Relaxed structures from a DFT study of C2H6 adsorbed on bare TiN(111), ending in Ti

They can include metastable forms and reference structures, such as a clean host or a free molecule. Learned potentials proposed many of the starting structures, and made any amorphous part.

A slab (C2H6N36O12Ti48, net moment 9.3 μB), relaxed in r2SCAN+rVV10 with the first 48 atoms held:
104
Lattice="10.3475 0 0 -5.1737 8.9612 0 0 0 29" pbc="T T F"
O 1.725 0 5
O 6.898 0 5
O -0.862 1.494 5
O 4.311 1.494 5
O 1.725 2.987 5
O 6.898 2.987 5
O -0.862 4.481 5
O 4.311 4.481 5
O -3.449 5.974 5
O 1.725 5.974 5
O -0.862 7.468 5
O 4.311 7.468 5
Ti 3.449 0 5.95
Ti 8.623 0 5.95
Ti 0.862 1.494 5.95
Ti 6.036 1.494 5.95
Ti -1.725 2.987 5.95
Ti 3.449 2.987 5.95
Ti 0.862 4.481 5.95
Ti 6.036 4.481 5.95
Ti -1.725 5.974 5.95
Ti 3.449 5.974 5.95
Ti -4.311 7.468 5.95
Ti 0.862 7.468 5.95
N 0 0 7.17
N 5.174 0 7.17
N 2.587 1.494 7.17
N 7.761 1.494 7.17
N 0 2.987 7.17
N 5.174 2.987 7.17
N -2.587 4.481 7.17
N 2.587 4.481 7.17
N 0 5.974 7.17
N 5.174 5.974 7.17
N -2.587 7.468 7.17
N 2.587 7.468 7.17
Ti 1.725 0 8.389
Ti 6.898 0 8.389
Ti -0.862 1.494 8.389
Ti 4.311 1.494 8.389
Ti 1.725 2.987 8.389
Ti 6.898 2.987 8.389
Ti -0.862 4.481 8.389
Ti 4.311 4.481 8.389
Ti -3.449 5.974 8.389
Ti 1.725 5.974 8.389
Ti -0.862 7.468 8.389
Ti 4.311 7.468 8.389
N 3.45 0.001 9.63
N 8.627 0.003 9.63
N 0.863 1.494 9.63
N 6.038 1.497 9.628
N -1.723 2.991 9.629
N 3.45 2.989 9.629
N 0.865 4.484 9.628
N 6.037 4.486 9.63
N -1.724 5.979 9.629
N 3.453 5.978 9.63
N -4.31 7.471 9.633
N 0.865 7.471 9.628
Ti 5.174 0 10.864
Ti 2.589 1.497 10.867
Ti 7.763 1.495 10.866
Ti 0 2.987 10.864
Ti 5.173 2.989 10.865
Ti -2.586 4.48 10.864
Ti 2.589 4.481 10.864
Ti 0.001 5.977 10.865
Ti 5.179 5.982 10.879
Ti -2.593 7.468 10.876
Ti 2.586 7.469 10.863
Ti -5.17 8.956 10.879
N 1.725 0 12.095
N 6.899 0.005 12.081
N -0.858 1.498 12.083
N 4.316 1.499 12.081
N 1.727 2.993 12.08
N 6.901 2.992 12.08
N -0.858 4.483 12.08
N 4.314 4.485 12.085
N -3.447 5.982 12.095
N 1.727 5.979 12.079
N -0.861 7.474 12.082
N 4.317 7.474 12.093
Ti 3.458 0.017 13.205
Ti 8.62 0.015 13.204
Ti 0.872 1.511 13.208
Ti 6.045 1.505 13.208
Ti -1.72 2.995 13.211
Ti 3.453 2.994 13.212
Ti 0.868 4.494 13.207
Ti 6.044 4.483 13.207
Ti -1.71 5.978 13.202
Ti 3.448 5.982 13.204
Ti 0.867 7.476 13.21
Ti -4.306 7.476 13.283
H -3.373 7.436 15.377
H 5.152 7.498 15.432
C -4.269 7.422 16.038
H 6.005 5.266 16.262
H -4.217 8.341 16.622
C 6.065 6.163 16.885
H -3.375 6.087 17.486
H 5.206 6.156 17.558

A slab (C2H6N36O12Ti48, net moment 7.5 μB), relaxed in r2SCAN+rVV10 with the first 48 atoms held:
104
Lattice="10.3475 0 0 -5.1737 8.9612 0 0 0 29" pbc="T T F"
O 1.725 0 5
O 6.898 0 5
O -0.862 1.494 5
O 4.311 1.494 5
O 1.725 2.987 5
O 6.898 2.987 5
O -0.862 4.481 5
O 4.311 4.481 5
O -3.449 5.974 5
O 1.725 5.974 5
O -0.862 7.468 5
O 4.311 7.468 5
Ti 3.449 0 5.95
Ti 8.623 0 5.95
Ti 0.862 1.494 5.95
Ti 6.036 1.494 5.95
Ti -1.725 2.987 5.95
Ti 3.449 2.987 5.95
Ti 0.862 4.481 5.95
Ti 6.036 4.481 5.95
Ti -1.725 5.974 5.95
Ti 3.449 5.974 5.95
Ti -4.311 7.468 5.95
Ti 0.862 7.468 5.95
N 0 0 7.17
N 5.174 0 7.17
N 2.587 1.494 7.17
N 7.761 1.494 7.17
N 0 2.987 7.17
N 5.174 2.987 7.17
N -2.587 4.481 7.17
N 2.587 4.481 7.17
N 0 5.974 7.17
N 5.174 5.974 7.17
N -2.587 7.468 7.17
N 2.587 7.468 7.17
Ti 1.725 0 8.389
Ti 6.898 0 8.389
Ti -0.862 1.494 8.389
Ti 4.311 1.494 8.389
Ti 1.725 2.987 8.389
Ti 6.898 2.987 8.389
Ti -0.862 4.481 8.389
Ti 4.311 4.481 8.389
Ti -3.449 5.974 8.389
Ti 1.725 5.974 8.389
Ti -0.862 7.468 8.389
Ti 4.311 7.468 8.389
N 3.449 0.004 9.631
N 8.625 0.004 9.629
N 0.863 1.496 9.629
N 6.034 1.497 9.631
N -1.722 2.989 9.629
N 3.449 2.989 9.63
N 0.866 4.487 9.631
N 6.039 4.482 9.631
N -1.722 5.975 9.63
N 3.452 5.979 9.63
N -4.308 7.467 9.631
N 0.865 7.473 9.63
Ti 5.172 0 10.869
Ti 2.588 1.495 10.871
Ti 7.758 1.495 10.857
Ti 0.002 2.991 10.858
Ti 5.171 2.987 10.868
Ti -2.586 4.482 10.871
Ti 2.589 4.484 10.869
Ti 0.002 5.977 10.869
Ti 5.174 5.973 10.869
Ti -2.586 7.465 10.868
Ti 2.588 7.469 10.872
Ti -5.171 8.96 10.857
N 6.897 0.01 12.081
N -0.859 1.499 12.091
N 4.311 1.499 12.086
N 1.725 2.998 12.08
N 6.896 2.986 12.081
N -0.853 4.486 12.08
N 4.315 4.484 12.098
N -3.445 5.976 12.086
N 1.729 5.981 12.087
N -0.861 7.473 12.098
N 4.321 7.471 12.081
N -3.449 8.959 12.081
Ti 3.442 0.017 13.214
Ti 8.626 0.006 13.207
Ti 0.871 1.505 13.209
Ti 6.034 1.504 13.203
Ti -1.719 3 13.209
Ti 3.441 2.991 13.217
Ti 0.87 4.494 13.202
Ti 6.054 4.482 13.214
Ti -1.717 5.969 13.217
Ti 3.458 5.995 13.216
Ti -4.302 7.471 13.203
Ti 0.876 7.486 13.216
H -0.306 0.539 14.716
H 8.382 1.492 14.718
H -0.308 2.458 14.706
C -0.859 1.497 15.074
C -0.85 1.509 16.593
H 9.013 0.613 16.981
H 0.175 1.54 16.965
H 8.966 2.384 16.968

A slab (C2H6N36O12Ti48, net moment 9.3 μB), relaxed in r2SCAN+rVV10 with the first 48 atoms held:
104
Lattice="10.3475 0 0 -5.1737 8.9612 0 0 0 29" pbc="T T F"
O 1.725 0 5
O 6.898 0 5
O -0.862 1.494 5
O 4.311 1.494 5
O 1.725 2.987 5
O 6.898 2.987 5
O -0.862 4.481 5
O 4.311 4.481 5
O -3.449 5.974 5
O 1.725 5.974 5
O -0.862 7.468 5
O 4.311 7.468 5
Ti 3.449 0 5.95
Ti 8.623 0 5.95
Ti 0.862 1.494 5.95
Ti 6.036 1.494 5.95
Ti -1.725 2.987 5.95
Ti 3.449 2.987 5.95
Ti 0.862 4.481 5.95
Ti 6.036 4.481 5.95
Ti -1.725 5.974 5.95
Ti 3.449 5.974 5.95
Ti -4.311 7.468 5.95
Ti 0.862 7.468 5.95
N 0 0 7.17
N 5.174 0 7.17
N 2.587 1.494 7.17
N 7.761 1.494 7.17
N 0 2.987 7.17
N 5.174 2.987 7.17
N -2.587 4.481 7.17
N 2.587 4.481 7.17
N 0 5.974 7.17
N 5.174 5.974 7.17
N -2.587 7.468 7.17
N 2.587 7.468 7.17
Ti 1.725 0 8.389
Ti 6.898 0 8.389
Ti -0.862 1.494 8.389
Ti 4.311 1.494 8.389
Ti 1.725 2.987 8.389
Ti 6.898 2.987 8.389
Ti -0.862 4.481 8.389
Ti 4.311 4.481 8.389
Ti -3.449 5.974 8.389
Ti 1.725 5.974 8.389
Ti -0.862 7.468 8.389
Ti 4.311 7.468 8.389
N 3.449 0.001 9.63
N 8.627 0.003 9.63
N 0.863 1.494 9.63
N 6.037 1.497 9.628
N -1.723 2.991 9.628
N 3.45 2.989 9.629
N 0.864 4.484 9.628
N 6.037 4.486 9.63
N -1.724 5.979 9.63
N 3.453 5.978 9.631
N -4.31 7.471 9.633
N 0.865 7.471 9.629
Ti 5.173 0 10.865
Ti 2.588 1.497 10.866
Ti 7.762 1.496 10.866
Ti 0 2.987 10.864
Ti 5.173 2.989 10.864
Ti -2.586 4.48 10.863
Ti 2.589 4.481 10.864
Ti 0 5.977 10.865
Ti 5.178 5.983 10.88
Ti -2.594 7.469 10.879
Ti 2.586 7.469 10.864
Ti -5.17 8.956 10.876
N 1.724 0 12.095
N 6.899 0.005 12.08
N -0.858 1.498 12.082
N 4.316 1.499 12.081
N 1.727 2.994 12.08
N 6.901 2.992 12.08
N -0.859 4.484 12.08
N 4.314 4.485 12.085
N -3.447 5.982 12.093
N 1.727 5.979 12.08
N -0.861 7.474 12.083
N 4.317 7.474 12.096
Ti 3.458 0.017 13.208
Ti 8.619 0.014 13.203
Ti 0.872 1.511 13.204
Ti 6.044 1.505 13.208
Ti -1.719 2.995 13.21
Ti 3.453 2.994 13.212
Ti 0.867 4.493 13.208
Ti 6.044 4.484 13.205
Ti -1.71 5.978 13.203
Ti 3.447 5.982 13.207
Ti 0.867 7.476 13.211
Ti -4.307 7.476 13.284
H -3.8 6.74 15.425
H 5.522 8.248 15.383
C -4.291 7.525 16.038
H -2.521 8.75 16.289
H 5.28 7.015 16.611
C -3.272 8.245 16.902
H 1.419 0.041 17.522
H -2.752 7.546 17.558

A slab (C2H6N36O12Ti48, net moment 9.3 μB), relaxed in r2SCAN+rVV10 with the first 48 atoms held:
104
Lattice="10.3475 0 0 -5.1737 8.9612 0 0 0 29" pbc="T T F"
O 1.725 0 5
O 6.898 0 5
O -0.862 1.494 5
O 4.311 1.494 5
O 1.725 2.987 5
O 6.898 2.987 5
O -0.862 4.481 5
O 4.311 4.481 5
O -3.449 5.974 5
O 1.725 5.974 5
O -0.862 7.468 5
O 4.311 7.468 5
Ti 3.449 0 5.95
Ti 8.623 0 5.95
Ti 0.862 1.494 5.95
Ti 6.036 1.494 5.95
Ti -1.725 2.987 5.95
Ti 3.449 2.987 5.95
Ti 0.862 4.481 5.95
Ti 6.036 4.481 5.95
Ti -1.725 5.974 5.95
Ti 3.449 5.974 5.95
Ti -4.311 7.468 5.95
Ti 0.862 7.468 5.95
N 0 0 7.17
N 5.174 0 7.17
N 2.587 1.494 7.17
N 7.761 1.494 7.17
N 0 2.987 7.17
N 5.174 2.987 7.17
N -2.587 4.481 7.17
N 2.587 4.481 7.17
N 0 5.974 7.17
N 5.174 5.974 7.17
N -2.587 7.468 7.17
N 2.587 7.468 7.17
Ti 1.725 0 8.389
Ti 6.898 0 8.389
Ti -0.862 1.494 8.389
Ti 4.311 1.494 8.389
Ti 1.725 2.987 8.389
Ti 6.898 2.987 8.389
Ti -0.862 4.481 8.389
Ti 4.311 4.481 8.389
Ti -3.449 5.974 8.389
Ti 1.725 5.974 8.389
Ti -0.862 7.468 8.389
Ti 4.311 7.468 8.389
N 3.451 0.003 9.634
N 8.626 0.004 9.629
N 0.867 1.496 9.629
N 6.036 1.495 9.63
N -1.723 2.991 9.628
N 3.45 2.988 9.63
N 0.864 4.485 9.628
N 6.037 4.483 9.629
N -1.724 5.979 9.63
N 3.451 5.977 9.628
N -4.308 7.471 9.63
N 0.863 7.473 9.63
Ti -0.001 0.001 10.864
Ti 5.167 0.001 10.878
Ti 2.59 1.488 10.877
Ti 7.761 1.493 10.864
Ti 0.002 2.989 10.865
Ti 5.175 2.99 10.867
Ti -2.587 4.482 10.864
Ti 2.587 4.481 10.864
Ti 0.001 5.973 10.863
Ti 5.176 5.975 10.864
Ti -2.582 7.476 10.88
Ti 2.587 7.47 10.866
N 1.73 0.006 12.095
N 6.9 0.006 12.083
N -0.862 1.498 12.08
N 4.311 1.493 12.095
N 1.729 2.991 12.082
N 6.903 2.992 12.08
N -0.859 4.486 12.079
N 4.314 4.487 12.081
N -3.447 5.979 12.085
N 1.728 5.977 12.081
N -0.86 7.476 12.093
N 4.315 7.472 12.08
Ti 8.628 0.008 13.211
Ti 0.858 1.508 13.202
Ti 6.046 1.511 13.208
Ti -1.716 2.999 13.207
Ti 3.46 3.003 13.205
Ti 0.867 4.488 13.21
Ti 6.04 4.487 13.212
Ti -1.717 5.977 13.203
Ti 3.455 5.987 13.208
Ti -4.313 7.476 13.207
Ti 0.877 7.472 13.203
Ti 3.454 0.008 13.284
H 2.914 0.759 15.385
H -1.201 8.236 15.425
C 3.399 0 16.038
H -3.526 7.702 16.26
H 4.139 0.547 16.623
C -2.811 8.246 16.885
H -3.376 8.954 17.493
H -2.339 7.522 17.55

A slab (C2H6N36O12Ti48, net moment 2.4 μB), relaxed in r2SCAN+rVV10 with the first 48 atoms held:
104
Lattice="10.3475 0 0 -5.1737 8.9612 0 0 0 29" pbc="T T F"
O 1.725 0 5
O 6.898 0 5
O -0.862 1.494 5
O 4.311 1.494 5
O 1.725 2.987 5
O 6.898 2.987 5
O -0.862 4.481 5
O 4.311 4.481 5
O -3.449 5.974 5
O 1.725 5.974 5
O -0.862 7.468 5
O 4.311 7.468 5
Ti 3.449 0 5.95
Ti 8.623 0 5.95
Ti 0.862 1.494 5.95
Ti 6.036 1.494 5.95
Ti -1.725 2.987 5.95
Ti 3.449 2.987 5.95
Ti 0.862 4.481 5.95
Ti 6.036 4.481 5.95
Ti -1.725 5.974 5.95
Ti 3.449 5.974 5.95
Ti -4.311 7.468 5.95
Ti 0.862 7.468 5.95
N 0 0 7.17
N 5.174 0 7.17
N 2.587 1.494 7.17
N 7.761 1.494 7.17
N 0 2.987 7.17
N 5.174 2.987 7.17
N -2.587 4.481 7.17
N 2.587 4.481 7.17
N 0 5.974 7.17
N 5.174 5.974 7.17
N -2.587 7.468 7.17
N 2.587 7.468 7.17
Ti 1.725 0 8.389
Ti 6.898 0 8.389
Ti -0.862 1.494 8.389
Ti 4.311 1.494 8.389
Ti 1.725 2.987 8.389
Ti 6.898 2.987 8.389
Ti -0.862 4.481 8.389
Ti 4.311 4.481 8.389
Ti -3.449 5.974 8.389
Ti 1.725 5.974 8.389
Ti -0.862 7.468 8.389
Ti 4.311 7.468 8.389
N 3.454 0.015 9.626
N 0.855 1.499 9.631
N 6.043 1.498 9.623
N -1.726 2.989 9.631
N 3.446 2.991 9.63
N 0.857 4.482 9.63
N 6.042 4.483 9.625
N -1.719 5.982 9.629
N 3.454 5.966 9.627
N -4.308 7.469 9.629
N 0.867 7.47 9.629
N 3.455 8.959 9.629
Ti 5.185 0.005 10.847
Ti 5.173 2.987 10.846
Ti 2.569 1.506 10.881
Ti 7.77 1.492 10.864
Ti -0.017 2.989 10.867
Ti -2.577 4.483 10.865
Ti 2.569 4.475 10.879
Ti 0.004 5.987 10.878
Ti 5.184 5.974 10.85
Ti 2.599 7.449 10.866
Ti -2.575 7.49 10.868
Ti 5.177 8.951 10.872
N 6.892 2.992 12.04
N 1.725 0.027 12.085
N -0.868 1.51 12.107
N 4.312 1.505 12.069
N 1.706 2.993 12.088
N -0.87 4.475 12.108
N 4.312 4.48 12.069
N -3.437 5.991 12.075
N 1.724 5.957 12.085
N 4.333 7.444 12.075
N -0.842 7.502 12.076
N 1.737 8.954 12.072
Ti 3.476 0.008 13.192
Ti 8.625 0.009 13.176
Ti 0.865 1.513 13.2
Ti 3.539 2.995 13.239
Ti 0.867 4.476 13.2
Ti -1.723 5.982 13.178
Ti 3.472 5.986 13.193
Ti -4.3 7.468 13.193
Ti 0.876 7.487 13.193
Ti 6.057 1.519 13.297
Ti 8.49 2.999 13.304
Ti 6.057 4.473 13.295
H 7.826 1.349 14.171
H -2.52 4.643 14.178
H 5.176 6.022 14.183
H 0.005 8.928 14.185
C 5.079 2.997 14.653
C 6.453 2.992 14.853
H 4.343 3.002 15.48
H 6.958 2.996 15.815

A slab (C2H6N36O12Ti48, net moment 9.3 μB), relaxed in r2SCAN+rVV10 with the first 48 atoms held:
104
Lattice="10.3475 0 0 -5.1737 8.9612 0 0 0 29" pbc="T T F"
O 1.725 0 5
O 6.898 0 5
O -0.862 1.494 5
O 4.311 1.494 5
O 1.725 2.987 5
O 6.898 2.987 5
O -0.862 4.481 5
O 4.311 4.481 5
O -3.449 5.974 5
O 1.725 5.974 5
O -0.862 7.468 5
O 4.311 7.468 5
Ti 3.449 0 5.95
Ti 8.623 0 5.95
Ti 0.862 1.494 5.95
Ti 6.036 1.494 5.95
Ti -1.725 2.987 5.95
Ti 3.449 2.987 5.95
Ti 0.862 4.481 5.95
Ti 6.036 4.481 5.95
Ti -1.725 5.974 5.95
Ti 3.449 5.974 5.95
Ti -4.311 7.468 5.95
Ti 0.862 7.468 5.95
N 0 0 7.17
N 5.174 0 7.17
N 2.587 1.494 7.17
N 7.761 1.494 7.17
N 0 2.987 7.17
N 5.174 2.987 7.17
N -2.587 4.481 7.17
N 2.587 4.481 7.17
N 0 5.974 7.17
N 5.174 5.974 7.17
N -2.587 7.468 7.17
N 2.587 7.468 7.17
Ti 1.725 0 8.389
Ti 6.898 0 8.389
Ti -0.862 1.494 8.389
Ti 4.311 1.494 8.389
Ti 1.725 2.987 8.389
Ti 6.898 2.987 8.389
Ti -0.862 4.481 8.389
Ti 4.311 4.481 8.389
Ti -3.449 5.974 8.389
Ti 1.725 5.974 8.389
Ti -0.862 7.468 8.389
Ti 4.311 7.468 8.389
N 3.451 0.003 9.628
N 8.624 0.001 9.63
N 0.864 1.496 9.629
N 6.038 1.498 9.628
N -1.722 2.991 9.628
N 3.45 2.992 9.63
N 0.866 4.484 9.63
N 6.036 4.486 9.63
N -1.722 5.978 9.629
N 3.451 5.977 9.634
N -4.311 7.469 9.631
N 0.866 7.471 9.63
Ti 0.002 0.003 10.866
Ti 5.175 0.002 10.865
Ti 2.587 1.495 10.865
Ti 7.761 1.494 10.864
Ti 0.002 2.988 10.864
Ti 5.175 2.986 10.863
Ti -2.586 4.483 10.864
Ti 2.591 4.489 10.879
Ti -0.001 5.975 10.865
Ti 5.167 5.975 10.879
Ti -2.587 7.468 10.865
Ti 2.59 7.463 10.877
N 1.728 0.005 12.08
N 6.902 0.004 12.082
N -0.859 1.501 12.08
N 4.315 1.498 12.081
N 1.727 2.992 12.085
N 6.901 2.991 12.079
N -0.86 4.485 12.08
N 4.313 4.489 12.093
N -3.447 5.98 12.083
N 1.731 5.98 12.096
N -0.862 7.473 12.08
N 4.311 7.469 12.095
Ti 3.456 0.011 13.208
Ti 8.631 0.018 13.203
Ti 0.867 1.501 13.211
Ti 6.043 1.502 13.21
Ti -1.72 2.999 13.208
Ti 3.457 2.99 13.205
Ti 0.86 4.489 13.207
Ti 6.05 4.485 13.203
Ti -1.719 5.983 13.211
Ti -4.301 7.484 13.208
Ti 0.859 7.48 13.204
Ti 3.454 5.983 13.283
H 3.893 5.201 15.428
H 3.018 6.801 15.384
C 3.488 6.034 16.039
H 5.38 7.069 16.266
H 2.672 5.606 16.623
C 4.581 6.657 16.889
H 4.185 7.471 17.498
H 5.028 5.917 17.553

A slab (C2H6N36O12Ti48, net moment 7.1 μB), relaxed in rev-vdW-DF2 with the first 48 atoms held:
104
Lattice="10.362 0 0 -5.181 8.9737 0 0 0 29.0406" pbc="T T F"
O 1.727 0 5.007
O 6.908 0 5.007
O -0.863 1.496 5.007
O 4.317 1.496 5.007
O 1.727 2.991 5.007
O 6.908 2.991 5.007
O -0.863 4.487 5.007
O 4.317 4.487 5.007
O -3.454 5.982 5.007
O 1.727 5.982 5.007
O -0.863 7.479 5.007
O 4.317 7.479 5.007
Ti 3.454 0 5.958
Ti 8.635 0 5.958
Ti 0.863 1.496 5.958
Ti 6.045 1.496 5.958
Ti -1.727 2.991 5.958
Ti 3.454 2.991 5.958
Ti 0.863 4.487 5.958
Ti 6.045 4.487 5.958
Ti -1.727 5.982 5.958
Ti 3.454 5.982 5.958
Ti -4.317 7.479 5.958
Ti 0.863 7.479 5.958
N 0 0 7.18
N 5.181 0 7.18
N 2.591 1.496 7.18
N 7.772 1.496 7.18
N 0 2.991 7.18
N 5.181 2.991 7.18
N -2.591 4.487 7.18
N 2.591 4.487 7.18
N 0 5.982 7.18
N 5.181 5.982 7.18
N -2.591 7.479 7.18
N 2.591 7.479 7.18
Ti 1.727 0 8.401
Ti 6.908 0 8.401
Ti -0.863 1.496 8.401
Ti 4.317 1.496 8.401
Ti 1.727 2.991 8.401
Ti 6.908 2.991 8.401
Ti -0.863 4.487 8.401
Ti 4.317 4.487 8.401
Ti -3.454 5.982 8.401
Ti 1.727 5.982 8.401
Ti -0.863 7.479 8.401
Ti 4.317 7.479 8.401
N 3.456 0.003 9.643
N 8.638 0.003 9.64
N 0.868 1.498 9.64
N 6.044 1.496 9.641
N -1.725 2.994 9.638
N 3.455 2.992 9.641
N 0.865 4.491 9.639
N 6.045 4.489 9.64
N -1.727 5.988 9.641
N 3.456 5.986 9.639
N -4.313 7.481 9.641
N 0.864 7.484 9.641
Ti 0.001 0.001 10.878
Ti 5.174 0.001 10.893
Ti 2.594 1.491 10.89
Ti 7.772 1.496 10.877
Ti 0.001 2.993 10.877
Ti 5.181 2.993 10.878
Ti -2.591 4.488 10.877
Ti 2.59 4.488 10.878
Ti 0.001 5.983 10.877
Ti 5.182 5.983 10.877
Ti -2.586 7.486 10.892
Ti 2.591 7.48 10.877
N 1.733 0.004 12.123
N 6.91 0.004 12.107
N -0.863 1.5 12.105
N 4.317 1.495 12.123
N 1.73 2.995 12.107
N 6.911 2.995 12.106
N -0.861 4.49 12.106
N 4.32 4.492 12.106
N -3.452 5.987 12.107
N 1.73 5.986 12.107
N -0.863 7.486 12.121
N 4.319 7.482 12.106
Ti 8.64 0.008 13.216
Ti 0.859 1.507 13.207
Ti 6.057 1.508 13.211
Ti -1.722 3.001 13.216
Ti 3.461 3.007 13.209
Ti 0.869 4.494 13.215
Ti 6.049 4.494 13.216
Ti -1.722 5.981 13.208
Ti 3.459 5.991 13.216
Ti 0.875 7.482 13.21
Ti 6.04 7.482 13.211
Ti 3.457 0.007 13.287
H 2.993 0.81 15.372
H -1.289 8.18 15.414
C -1.78 8.973 16.033
H -3.672 7.919 16.267
H 4.206 0.467 16.617
C -2.888 8.377 16.891
H 1.816 0.176 17.511
H -2.493 7.597 17.557

A slab (C2H6N36O12Ti48, net moment 6.9 μB), relaxed in vdW-DF2 with the first 48 atoms held:
104
Lattice="10.6041 0 0 -5.3021 9.1834 0 0 0 29.7192" pbc="T T F"
O 1.768 0 5.124
O 7.069 0 5.124
O -0.883 1.531 5.124
O 4.418 1.531 5.124
O 1.768 3.061 5.124
O 7.069 3.061 5.124
O -0.883 4.592 5.124
O 4.418 4.592 5.124
O -3.535 6.122 5.124
O 1.768 6.122 5.124
O -0.883 7.653 5.124
O 4.418 7.653 5.124
Ti 3.534 0 6.098
Ti 8.837 0 6.098
Ti 0.883 1.531 6.098
Ti 6.186 1.531 6.098
Ti -1.768 3.061 6.098
Ti 3.534 3.061 6.098
Ti 0.883 4.592 6.098
Ti 6.186 4.592 6.098
Ti -1.768 6.122 6.098
Ti 3.534 6.122 6.098
Ti -4.418 7.653 6.098
Ti 0.883 7.653 6.098
N 0 0 7.348
N 5.302 0 7.348
N 2.651 1.531 7.348
N 7.953 1.531 7.348
N 0 3.061 7.348
N 5.302 3.061 7.348
N -2.651 4.592 7.348
N 2.651 4.592 7.348
N 0 6.122 7.348
N 5.302 6.122 7.348
N -2.651 7.653 7.348
N 2.651 7.653 7.348
Ti 1.768 0 8.597
Ti 7.069 0 8.597
Ti -0.883 1.531 8.597
Ti 4.418 1.531 8.597
Ti 1.768 3.061 8.597
Ti 7.069 3.061 8.597
Ti -0.883 4.592 8.597
Ti 4.418 4.592 8.597
Ti -3.535 6.122 8.597
Ti 1.768 6.122 8.597
Ti -0.883 7.653 8.597
Ti 4.418 7.653 8.597
N 3.536 0.003 9.863
N 8.838 0.003 9.863
N 0.885 1.533 9.863
N 6.187 1.533 9.863
N -1.766 3.064 9.863
N 3.536 3.064 9.863
N 0.885 4.595 9.863
N 6.187 4.594 9.863
N -1.766 6.125 9.863
N 3.536 6.125 9.863
N -4.417 7.655 9.863
N 0.885 7.656 9.863
Ti 0 0 11.133
Ti 5.302 0.001 11.133
Ti 2.651 1.531 11.133
Ti 7.953 1.531 11.132
Ti 0 3.062 11.132
Ti 5.302 3.062 11.132
Ti -2.651 4.592 11.132
Ti 2.651 4.592 11.132
Ti 0 6.123 11.132
Ti 5.302 6.123 11.133
Ti -2.651 7.654 11.134
Ti 2.651 7.653 11.132
N 1.769 0.003 12.394
N 7.071 0.003 12.393
N -0.882 1.534 12.392
N 4.42 1.534 12.393
N 1.769 3.065 12.392
N 7.071 3.064 12.393
N -0.882 4.595 12.392
N 4.42 4.595 12.393
N -3.533 6.126 12.392
N 1.769 6.126 12.393
N -0.882 7.657 12.393
N 4.421 7.656 12.393
Ti 3.539 0.009 13.53
Ti 8.841 0.008 13.527
Ti 0.888 1.539 13.525
Ti 6.19 1.538 13.527
Ti -1.763 3.069 13.527
Ti 3.539 3.068 13.527
Ti 0.888 4.599 13.527
Ti 6.19 4.6 13.527
Ti -1.763 6.129 13.525
Ti 3.539 6.13 13.527
Ti -4.415 7.66 13.532
Ti 0.888 7.66 13.527
H -4.047 7.481 16.686
H 2.996 0.157 16.807
H -1.709 7.874 17.588
C -3.889 8.059 17.603
C -2.471 8.655 17.645
H -4.652 8.84 17.635
H -4.062 7.384 18.445
H 2.996 0.036 18.566

A slab (C2H6N36O12Ti48, net moment 8.1 μB), relaxed in RPBE with the first 48 atoms held:
104
Lattice="10.4686 0 0 -5.2343 9.066 0 0 0 29.3393" pbc="T T F"
O 1.745 0 5.059
O 6.979 0 5.059
O -0.872 1.512 5.059
O 4.361 1.512 5.059
O 1.745 3.022 5.059
O 6.979 3.022 5.059
O -0.872 4.533 5.059
O 4.361 4.533 5.059
O -3.489 6.044 5.059
O 1.745 6.044 5.059
O -0.872 7.555 5.059
O 4.361 7.555 5.059
Ti 3.489 0 6.02
Ti 8.724 0 6.02
Ti 0.872 1.512 6.02
Ti 6.107 1.512 6.02
Ti -1.745 3.022 6.02
Ti 3.489 3.022 6.02
Ti 0.872 4.533 6.02
Ti 6.107 4.533 6.02
Ti -1.745 6.044 6.02
Ti 3.489 6.044 6.02
Ti -4.361 7.555 6.02
Ti 0.872 7.555 6.02
N 0 0 7.254
N 5.234 0 7.254
N 2.617 1.512 7.254
N 7.852 1.512 7.254
N 0 3.022 7.254
N 5.234 3.022 7.254
N -2.617 4.533 7.254
N 2.617 4.533 7.254
N 0 6.044 7.254
N 5.234 6.044 7.254
N -2.617 7.555 7.254
N 2.617 7.555 7.254
Ti 1.745 0 8.487
Ti 6.979 0 8.487
Ti -0.872 1.512 8.487
Ti 4.361 1.512 8.487
Ti 1.745 3.022 8.487
Ti 6.979 3.022 8.487
Ti -0.872 4.533 8.487
Ti 4.361 4.533 8.487
Ti -3.489 6.044 8.487
Ti 1.745 6.044 8.487
Ti -0.872 7.555 8.487
Ti 4.361 7.555 8.487
N 3.491 0.003 9.741
N 8.726 0.003 9.741
N 0.874 1.514 9.741
N 6.108 1.514 9.741
N -1.743 3.025 9.741
N 3.491 3.025 9.741
N 0.874 4.536 9.741
N 6.109 4.536 9.741
N -1.743 6.047 9.741
N 3.491 6.047 9.741
N -4.36 7.558 9.741
N 0.874 7.558 9.741
Ti 0.001 0.001 10.994
Ti 5.235 0.001 10.994
Ti 2.618 1.512 10.994
Ti 7.852 1.512 10.994
Ti 0.001 3.023 10.994
Ti 5.235 3.023 10.994
Ti -2.616 4.534 10.994
Ti 2.618 4.534 10.994
Ti 0.001 6.045 10.994
Ti 5.235 6.045 10.994
Ti -2.616 7.556 10.994
Ti 2.618 7.556 10.994
N 1.748 0.005 12.236
N 6.982 0.005 12.236
N -0.87 1.516 12.236
N 4.365 1.516 12.236
N 1.748 3.027 12.236
N 6.982 3.027 12.236
N -0.87 4.538 12.236
N 4.365 4.538 12.236
N -3.487 6.049 12.236
N 1.747 6.049 12.236
N -0.87 7.56 12.236
N 4.365 7.56 12.236
Ti 3.495 0.009 13.352
Ti 8.729 0.01 13.352
Ti 0.878 1.521 13.352
Ti 6.112 1.521 13.352
Ti -1.739 3.032 13.352
Ti 3.495 3.032 13.352
Ti 0.878 4.543 13.352
Ti 6.112 4.543 13.352
Ti -1.739 6.054 13.352
Ti 3.495 6.054 13.352
Ti -4.356 7.565 13.352
Ti 0.878 7.565 13.352
H -2.577 7.613 17.925
H 3.514 0.95 18.049
H -0.381 8.873 18.262
C 3.913 0.164 18.708
C -2.328 8.084 18.888
H -3.268 8.441 19.333
H -1.929 7.298 19.546
H 4.161 0.635 19.67
